[DFT (r2SCAN)] monoclinic SbNb2AsO10 [Pm]: average distance from the As site to its 6 nearest neighbors = 1.887 Å
[DFT-PBE] monoclinic Y2TaAsO8 [Cm]: average distance from the As site to its 6 nearest neighbors = 1.871 Å